{"formula": "P21/c-phase ZrO2 with an uncompensated oxygen-vacancy concentration of 3.12% of oxygen sites", "case": "clamped to the polar phase's (001) plane at +2% biaxial strain, in its own lowest orientation, Zr32O62 cell", "xc": "r²SCAN+rVV10", "remark": "not checked against measurements", "energy relative to the polar orthorhombic Pca2_1 film [meV per formula unit]": -56.4}
{"formula": "β-Si3N4(0001) functionalized with NH2 at 6.0/nm² and NH at 6.0/nm²", "case": "band of the scissor of NH2 bonded to Si (3 modes per cell) at the reacting site before the step N-H* + RuCp2 → N-Ru(C5H5)* + CpH, 1.5 nm² cell", "xc": "GGA-PBEsol", "remark": "not checked against measurements; rough, from few k-points", "in-plane infrared intensity Ix + Iy per cell [km/mol]": 29}
{"formula": "pristine ruthenium (0001) substrate", "case": "F atom (bonded to Ta, and to Ru of the surface; one of 3 alike) of intact adsorbed TaF5, coverage 0.99 per nm²", "xc": "RPBE ΔSCF on r²SCAN+rVV10 geometries", "remark": "not checked against measurements", "ΔEB(F 1s) + Φ(adsorbate-free surface), relative to the average over 5 F bonded to Ta in gaseous TaF5 [eV]": -3.65}
{"formula": "product complex of the gas-phase protolysis TaCp(CO)4 + HCOOH → Ta(HCOO)(CO)4 + CpH", "case": "singlet", "xc": "r²SCAN-D4//ωB97X-D3(BJ)", "remark": "not checked against measurements", "enthalpy relative to the separated reactants at 298 K [kJ/mol]": 88.5}
{"formula": "the aqueous cleavage of the W-O bond of WO2(OH)-OWO2OH (a cluster model of WO3) by acid hydrolysis with H3O⁺", "case": "2 further explicit waters, etchant at 1 mol/L, hydrolysis", "xc": "LC-ωPBE-D3(BJ)/SMD//B3LYP-D4", "remark": "this method missed its lab check; the change with temperature is unreliable; rough, as its top isn't a saddle; the metal has fewer neighbors than in many solids, so may react far more easily than its film; the metal may hold too few waters; ωB97M-V's barriers on metals are below measured ones; forms with a further bridge, which can be much lower, were left out", "log10 of the reaction rate per bond in 1/s from the Eyring equation at 80 °C with 1 M etchant": 8.4, "log10 of the reaction rate per bond in 1/s from the Eyring equation at 160 °C with 1 M etchant": 7.6}
{"formula": "third intermediate in the aqueous cleavage of the Si-Si bond of Si(OH)F-Si on an edge of a ten-atom cage cut from silicon and capped with H, as on a (100) face (a cluster model of silicon) by acid hydrolysis with H3O⁺", "case": "3 further explicit waters, etchant at 1 mol/L, associative path; at this point: with the bond broken and a new group on the center", "xc": "B3LYP-D4/C-PCM", "length of the Si–Si bond to the leaving group [angstrom]": 4.006}
{"formula": "3C-silicon carbide", "case": "interstitial Co, charge -1, no free-carrier scattering, 1e20 defects/cm³", "xc": "HSE06 (partly with r²SCAN force constants) + T-matrix and Boltzmann transport", "remark": "the same calculation in r2SCAN missed its lab check on dopants that give free carriers; the defect's scattering is probably a little low; may not be converged in the phonon mesh", "kL (T = 200 K) [W/mK]": 334, "kL (T = 400 K) [W/mK]": 189, "kL (T = 600 K) [W/mK]": 135}
{"formula": "CH3C(CH)NH2 on the mixed cobalt/silicon-terminated CoSi2 (110) surface", "xc": "r²SCAN+rVV10//rev-vdW-DF2", "remark": "the same calculation in rev-vdW-DF2 missed its lab check", "reaction energy to form it from the gases CH4, NH3 and H2 [eV]": 2.07}
{"formula": "amorphous Ga-Zn-O with Ga:Zn = 1:5", "case": "Zn atom (neighbours O at 1.92, 1.97, 1.99 and 2.04 Å; nearest metal Ga at 2.87 Å; 5.03 Å from the defect) at an O vacancy holding one H (charge 0; as H on metal; the missing O was bonded to 1 Ga and 2 Zn; nearest metals Ga at 1.8 Å, Zn at 1.9 Å, Zn at 1.9 Å, Zn at 3.2 Å and Zn at 3.3 Å)", "xc": "r²SCAN", "remark": "not checked against measurements; a learned potential made the glass; it may ionize in a larger cell; the isotropic part lacks core polarization; this form is never the stable one in HSE06", "a_iso(⁶⁷Zn) [MHz]": 17.5, "smallest-magnitude principal value of the ⁶⁷Zn hyperfine tensor [MHz]": 16.8, "⁶⁷Zn hyperfine coupling Ayy (intermediate-magnitude principal value) [MHz]": 17.0, "⁶⁷Zn HFC tensor principal value of greatest magnitude [MHz]": 18.8}
{"formula": "Al2O3 on cation-terminated In0.5Ga0.5As(001)", "case": "O atom (bonded to 3 Al at 1.76 to 1.84 Å; 3.4 Å from the defect's centre; 2.3 Å into the amorphous Al2O3 from the interface) at a Ga dangling bond (backed by two As and one O) with added F (charge 0; 0.1 Å into the In0.5Ga0.5As from the interface) in a stack", "xc": "HSE06 ΔSCF", "remark": "atoms' shifts narrowly missed their lab check; one small model of the interface; the alloy is an ordered stand-in", "O 1s core-level shift with respect to the mean binding energy in the interior of a-Al2O3 without the defect [eV]": -0.27}
{"formula": "amorphous In-Ga-Zn-O (In:Ga:Zn = 3:2:1)", "case": "Ga atom (bonded to 5 O; 2.94 Å from the defect) at interstitial H (charge -1; as H on metal; nearest metals In at 1.9 Å, In at 2.2 Å, In at 2.7 Å, In at 2.8 Å and Ga at 2.9 Å)", "xc": "LAK on r²SCAN geometries", "remark": "such values missed their lab check; a learned potential made the glass; usually not the lowest form at this charge", "⁷¹Ga C_Q [MHz]": 14.7}
{"formula": "amorphous In-Zn-O with In:Zn = 1:1", "case": "In atom (neighbours O at 2.06, 2.14, 2.21, 2.25 and 2.26 Å; nearest metal Zn at 3.01 Å; 3.97 Å from the defect) at an O vacancy with one H 2.7 Å away (charge 0; as H on metal; the missing O was bonded to 2 In and 1 Zn; the metals nearest to the vacant site are In at 1.7 Å, Zn at 2.1 Å, In at 2.2 Å, In at 3.1 Å and Zn at 3.7 Å)", "xc": "HSE06 on r²SCAN geometries", "remark": "not checked against measurements; a learned potential made the glass; this method's Ga and In couplings were 30 to 70% too small in two measured radicals; the isotropic part lacks core polarization; this form is never the stable one in HSE06", "¹¹⁵In isotropic hyperfine coupling constant [MHz]": 42.0, "smallest-magnitude principal value of the ¹¹⁵In hyperfine tensor [MHz]": 39.8, "middle eigenvalue of the In-115 hyperfine matrix (ordered by magnitude) [MHz]": 40.2, "largest-magnitude principal value of the ¹¹⁵In hyperfine tensor [MHz]": 46.0}
{"formula": "amorphous In-Zn oxide (In:Zn = 2:1)", "case": "O atom (bonded to 3 In and 1 Zn; 2.94 Å from the defect) at an O vacancy (charge 0; the missing O was bonded to 3 In and 1 Zn; nearest metals In at 2.0 Å, In at 2.1 Å, In at 2.5 Å, Zn at 2.8 Å and In at 3.0 Å)", "xc": "HSE06 on r²SCAN geometries", "remark": "such values missed their lab check; a learned potential made the glass; it may ionize in a larger cell", "¹⁷O quadrupolar coupling constant C_Q [MHz]": 2.50}
{"formula": "gaseous Ru(PH3)", "case": "name: (phosphine)ruthenium", "xc": "G0W0@ωB97X-D3(BJ)//ωB97X-D3(BJ)", "remark": "not checked against measurements; a species has a lower, rearranged form", "BE of occupied level 7 (levels counted from the highest, degeneracies grouped) [eV]": 11.6, "BE of occupied level 8 (levels counted from the highest, degeneracies grouped) [eV]": 13.5, "BE of occupied level 9 (levels counted from the highest, degeneracies grouped) [eV]": 13.5, "BE of occupied level 10 (levels counted from the highest, degeneracies grouped) [eV]": 20.6}
{"formula": "clean (100) surface of MgO", "case": "C atom (bonded to 2 H, N and C; one of 4 alike) of intact adsorbed Hf(NEtMe)4, coverage 0.71 per nm²", "xc": "r²SCAN on r²SCAN+rVV10 geometries", "initial-state Bader charge of C (no core hole) [e]": 0.41, "C Bader charge (core-hole state, incl. hole charge) [e]": -0.73, "ΔN_Bader of the adsorbate (core-hole state minus ground state, overestimates charge transfer)": 0.12, "CLS_max − CLS_min for C 1s over like atoms (initial state) [eV]": 0.55}
{"formula": "W substituting for Al at the coincidence interface of Al3Sc(111) with O-terminated α-quartz SiO2(0001)", "case": "substituting on the most open Al site, one solute atom per 0.87 nm², matched at 3:4 surface cells, rotated by 30°, SiO2 strained by 1.7% and 1.7%", "xc": "r²SCAN", "remark": "not checked against measurements; an idealized interface, with no sites tried inside the SiO2; the partner has distorted; a lower structure may exist", "E_seg relative to a substitutional site in bulk Al3Sc (negative if bound) [eV]": 0.43}
{"formula": "amorphous In-Ga-Zn-O (In:Ga:Zn = 1:1:2)", "case": "O atom (of a hydroxyl; neighbours Zn at 1.98 Å (which has 4 O), In at 2.24 Å (6 O), In at 2.39 Å (6 O); H at 0.968 Å; 0.97 Å from the defect) at interstitial H (charge -1; as a hydroxyl; nearest metals Zn at 2.4 Å, In at 2.6 Å, In at 2.7 Å, Ga at 2.9 Å and Zn at 2.9 Å)", "xc": "r²SCAN", "remark": "such values missed their lab check; a learned potential made the glass; it may ionize in a larger cell; metals trap two of the electrons, and in HSE06 such forms are almost never as stable as charge +1; includes a lasting rearrangement of the glass", "¹⁷O quadrupolar coupling constant C_Q [MHz]": -6.60, "electric-field-gradient (EFG) asymmetry η": 0.04}
{"formula": "product complex (PC) for the ligand exchange Si(CH3)(OCH3)3(g) + Al(CH3)3(g) → Si(CH3)2(OCH3)2(g) + Al(CH3O)(CH3)2(g)", "case": "singlet", "xc": "PW6B95-D3(BJ)//ωB97X-D3(BJ)", "remark": "not checked against measurements", "enthalpy relative to the separated reactants at 298 K [kJ/mol]": -119.4}
{"formula": "HZO (HfZrO4)", "sg": "Pc, monoclinic", "case": "La-on-Hf substitution neighboring a N-on-O substitution, polar orthorhombic phase, Hf and Zr in alternate (001) planes, charge +1, spin 1/2, on the O site with 2 Hf and 2 Zr at a mean 2.19 Å, about C1 symmetry, nucleus: O with 2 Hf at 2.11 to 2.25 Å and 2 Zr at 2.16 to 2.38 Å, 2.63 Å from the atom with the most spin", "xc": "r²SCAN on HSE06 geometries", "remark": "this charge is never the stable one", "e²qQ/h for ¹⁷O [MHz]": 1.09, "atomic spin population (Voronoi partitioning) [electrons]": 0.017}
{"formula": "zinc-blende aluminum arsenide", "case": "Be-on-Al substitution neighboring the As vacancy, charge +2, C3v symmetry, local vibrational mode: the 2nd highest of 2 found about its light atoms, in a phonon gap", "xc": "r²SCAN", "remark": "its lab check passed, but had no case like this", "harmonic wavenumber ν̃ [cm⁻¹]": 303, "vibrational wavenumber in the harmonic approximation using a cell with 64 sites and a single k point [cm⁻¹]": 301}
{"formula": "Al0.75Sc0.25N (wurtzite), Zn content 4.17% and Si content 4.17% of cation sites", "case": "stress-free, one quasi-random Al32Sc12Si2Zn2N48 cell, uniform polarization reversal through the layered hexagonal structure", "xc": "DFT-LDA", "remark": "the same calculation in r2SCAN+rVV10 missed its lab check; real films switch at far lower fields", "homogeneous-switching coercive field from the path's steepest slope, forward [MV/cm]": 13.7, "intrinsic coercive field from the maximum slope of the switching path, backward [MV/cm]": 13.7}
{"formula": "breaking of the Hf-O bond in a cluster model of HfO2, Hf(OH)3-OHf(OH)3, on reaction with H3PO4 in the aqueous phase", "case": "4 further explicit waters, etchant at 1 mol/L, a path on which the metal first binds the new group", "xc": "r²SCAN-D4/SMD//B3LYP-D4", "remark": "this method missed its lab check; the change with temperature is unreliable; the metal has fewer neighbors than in many solids, so may react far more easily than its film; the metal may hold too few waters; ωB97M-V's barriers on metals are below measured ones; forms with a further bridge, which can be much lower, were left out", "log10 of the reaction rate per bond in 1/s from the Eyring equation at 80 °C with 1 M etchant": 5.8, "log10 of the reaction rate per bond in 1/s from the Eyring equation at 160 °C with 1 M etchant": 7.3}
{"formula": "clean Cu(111) dosed with 9.1 Cl atoms per nm²", "case": "one impact of a neutral 50 eV Ar atom, incident along the normal, aimed at a point 0.1 Å from the highest Cu atom, on a line that passes 1.83 Å from Cl 1.6 Å above the top and 1.97 Å from Cl 1.6 Å above the top, slab at 0 K", "xc": "PBEsol molecular dynamics", "remark": "not checked against measurements; one trajectory, not a mean", "max. Ar depth relative to the highest host atom (positive below, negative above) [angstrom]": -1.10, "peak recoil energy among slab atoms [eV]": 31.70}
{"formula": "F_O in a-Ga2O3", "case": "at an O site originally bonded to Ga at 1.81 Å, Ga at 1.87 Å, Ga at 1.92 Å", "xc": "r²SCAN", "remark": "a learned potential made the glass; not checked against measurements; one site in one model", "Fermi level, counted upwards from the conduction band minimum, at which the ion takes two electrons and parts into a neutral O vacancy and a distant ion (charge +1) [eV]": 0.13}